Simulation summary

- ZnPd4Ni3 [P4/mmm, tetragonal], double counting: fixed, kelvin: 600: PBEsol+DMFT at 600 K with a fixed double counting magnetic ions' share of the states at the poorer edge of the gap by DMFT, taken as 0 if there is no gap or a wide band sets it 0.00 %
- FeKO2 [Pna2_1, orthorhombic]: r²SCAN+U, by a search for non-collinear orders net moment with spins free to turn 0.00 μB per formula unit
- CrCaSb [P4/nmm, tetragonal], couplings: orders-hse06, transition: Néel, kelvin: 300: HSE06 fit to orders, Monte Carlo (remark: classical, and 658 K with the quantum factor) Néel temperature by the fit to orders in HSE06 467 K
- GaCu2Ba3 [Cmcm, orthorhombic]: DFT (r2SCAN) volume 37.7 Å³/atom
- AlGaZnSe4(110) surface [I-4, tetragonal]: r²SCAN+rVV10 (remark: may be polar) surface energy 0.77 J/m2
- MnGeO3 [R3c, rhombohedral]: DFT (r2SCAN) magnetic moment 0.00 μB/atom
- Cu2MgSnS4 [Pmn21]: HSE06, with r²SCAN's spin-orbit correction calculated band gap in the cell 1.56 eV [measured: Cu2MgSnS4 (I-42m): band gap = 1.6 eV]
- Fe4Bi6O15 [P1, triclinic]: r²SCAN+U formation energy -1.46 eV/atom